Compound; Space group; System; Functional; Remark; Result; experiment
ZrTe; P4/nmm, tetragonal; ε_biax = +1.2% in the (001) plane; optB88-vdW; without LO-TO splitting; highest-frequency Γ mode without LO–TO splitting 191 cm^-1; -
InTe; Fm-3m; -; DFT-HSE06; -; DOS near EF (about ±0.4 eV) 0.384 states/eV per atom; -
HfTa2; P-6m2, hexagonal; lattice parameters set to HfZr2 values; rev-vdW-DF2; -; "DOS near EF (about ±0.2 eV) 1.257 states/eV per atom; mean Fermi velocity ⟨vF⟩ 3.302 10⁵ m/s"; -
CdCN2; R-3m, rhombohedral; ε_biax = +0.8% in the (11-20) plane; DFT (LDA); -; calculated band gap 2.15 eV; -
NaScIn2Cl6; R3, rhombohedral; -; DFT-HSE06; -; ΔEf -1.69 eV/atom; -
Ti3Fe2Zn; P4/mmm, tetragonal; 2.5 GPa; HSEsol; without LO-TO splitting; highest-frequency Γ mode without LO–TO splitting 385 cm^-1; -
SrAsH; P21/m; +0.8% biaxial strain in the (010) plane; PET-OMAD-S (machine-learned potential); without LO-TO splitting; highest-frequency Γ mode without LO–TO splitting 1884 cm^-1; -
MgHg3ZnTe5; R3m, rhombohedral; -; PET-OMAD-S (machine-learned potential); -; V/N 33.0 Å^3/atom; -
YTeBr; Pmmn, orthorhombic; +2% equibiaxial strain in (001), other strain components zero; PET-MAD-S 1.6+D3(BJ) (machine-learned potential); -; lowest q = 0 optical phonon frequency ν_opt (minus sign if imaginary) 45.84 cm^-1; -
Mg3ZnSe4; P4/mmm, tetragonal; -; HSE06@PBE; -; calculated band gap 1.08 eV; -
GaB4P4Sb; I-4, tetragonal; -; HISS; -; calculated band gap 2.01 eV; -
CH3Cl; Cmc21; at 3 GPa; HSE06+D3; -; "cell length a 5.916 Å; cell parameter along the b axis 4.733 Å; c-axis lattice parameter 7.084 Å; D_calc 1.690 g cm⁻³; nearest-neighbor distance averaged over all atoms 1.220 Å; smallest first-neighbour distance of chlorine 1.766 Å"; -
Y2NiZnSi2; Pmm2; at 10 GPa; DFT-r2SCAN; doubtful: the cell's symmetry or starting geometry may have kept it from a lower structure; "longest Zn bond length in the first coordination shell 2.354 Å; ΔV/V0 -9.660 %"; -
rhombohedral BiFeO3; -; ε_biax = +2% in the (10-10) plane; DFT (LDA); -; net magnetic moment μ 0.00 μB per atom; BiFeO3 (perovskite): saturation moment per atom 0.01 μB (in a saturating field, 5 K, weak ferromagnetism of canted antiferromagnet, epitaxial film, SQUID magnetometry)
Cs4Cu4Te3Se; Cm, monoclinic; uniaxial strain ∥ [100]: -3%; DFT-PBEsol; without LO-TO splitting; highest-frequency Γ mode without LO–TO splitting 311 cm^-1; -
HgSiF6; R-3; -; DFT-PBEsol; -; V/N 12.8 Å^3/atom; -
BaZn2MgSi2O8; P-3; -; DFT (LDA); -; ΔEf -2.91 eV/atom; -
Cs2CaCl2I2; I4/mmm; +3% uniaxial strain along [100]; B3PW91; -; calculated Eg (direct) 5.746 eV; -
Ti2SiC; P4/mmm, tetragonal; -; DFT-r2SCAN; -; "DOS near EF (about ±0.2 eV) 0.158 states/eV per atom; mean Fermi velocity ⟨vF⟩ 4.040 10⁵ m/s"; -
GaB2NAs2; P3m1, trigonal; -; MS0; -; V/N 13.1 Å^3/atom; -
AlRh2NiC; P4/mmm, tetragonal; -; vdW-DF-cx; -; V/N 12.1 Å^3/atom; -
LaNiSi2; R-3m, rhombohedral; lattice parameters set to SrNiSi2 values; DFT-r2SCAN; -; "in-plane ρ0 × λ (⊥ c) 14.38 10⁻¹⁶ Ω m²; (ρλ)_c 18.98 10⁻¹⁶ Ω m²"; -
Zn6TiO8; Fm-3m; -; r2SCAN+D3(BJ); without LO-TO splitting; highest-frequency Γ mode without LO–TO splitting 634 cm^-1; -
Sc2RuNi; P4/mmm, tetragonal; 10 GPa; DFT-PBEsol; -; lowest q = 0 optical phonon frequency ν_opt (minus sign if imaginary) 158.2 cm^-1; -
Nb2MoW; Imm2, orthorhombic; -; DFT-HSE06; -; "DOS near EF (about ±0.4 eV) 0.609 states/eV per atom; enthalpy of mixing ΔH_mix from the Fd-3m end members NbW and NbMo -0.502 meV per atom"; -
In2Ga4NP4As; P1, triclinic; ε_biax = -1% in the (100) plane; DFT-HSE06; -; V/N 20.3 Å^3/atom; -
SrCa3Rh6Mg2; R3m, rhombohedral; -; DFT-PBEsol; -; "vt (polycrystal) 2.228 km/s; Debye temperature from elastic constants 281.9 K"; -
ScBr2I; C2/m, monoclinic; 2 GPa; PET-OMat-S+D3(BJ) (machine-learned potential); -; V/N 29.4 Å^3/atom; -
Pb3Sn2Se5; Immm; -; DFT-PBEsol; -; V/N 27.6 Å^3/atom; -
BaSrNi2Si2; Imma, orthorhombic; -; BEEF-vdW; -; "DOS near EF (about ±0.4 eV) 0.721 states/eV per atom; enthalpy of mixing ΔH_mix from the P4/nmm end members BaNiSi and SrNiSi -0.131 meV per atom"; -
BaCaBiPO6; R3; -; DFT-HSE06; -; calculated band gap 4.03 eV; -
MoIr; P4/mmm, tetragonal; -; DFT (LDA); without LO-TO splitting; highest-frequency Γ mode without LO–TO splitting 174 cm^-1; -